Crystal	Symmetry	Functional	Energy of mixing from In8Te2Se3S3 and Al8Te2Se3S3 in the P3m1 structure [meV/atom]
AlIn7Te2Se3S3	P3m1	LDA	7.586